Calculated properties

We ran DFT-r2SCAN on AlYCa (space group P63/mmc) and found that its ρ_calc is 3.14 g/cm^3, its energy above the convex hull of competing phases is 35 meV per atom, its energy of cohesion is 3.55 eV atom⁻¹ and its density of states at the Fermi energy is 0.21 per eV per atom.